Computed values

With HSE06, we obtain for Na3TaF8 [C2/c] (+2% biaxial strain in the (100) plane) a calculated smallest direct gap of 7.139 eV.
Calculations on α-PbO [P4/nmm] (+4.5% shear strain between [100] and [001]) with TASK yield a CBM effective mass of 0.36 m_0.
Calculations on Al2CdMg2S6 [C2/m, monoclinic] with SCAN yield a CBM effective mass of 0.37 m_0.
With r2SCAN, we obtain for rutile tantalum dioxide (+2.25% uniaxial strain along [100]) a density of electronic states g(E) within roughly 0.2 eV on either side of the Fermi level of 0.351 states/eV per atom, a total energy per atom referenced to zero strain of 3.302 meV atom⁻¹ and a longitudinal stress in uniaxial tension (+) or compression (−) of 4.406 GPa.
With r2SCAN, we obtain for F6InTl [P-3, trigonal] (remark: doubtful: it relaxed to a cell whose proportions differ from the given one's by over 8%) a CBM effective mass of 0.66 m_0.
Calculations on Ag2Cu3In [C2, monoclinic] with PBEsol yield a formation energy per atom of 0.0 eV per atom.
With HSE06+D3, we obtain for CO2 [Pa-3] (at 1.5 GPa) a CBM effective mass of 0.70 m_0.
Calculations on AsLa2Ni [Pnma, orthorhombic] with PBEsol yield a lowest zone-center optical phonon frequency (negative if imaginary) of 53.58 cm⁻¹.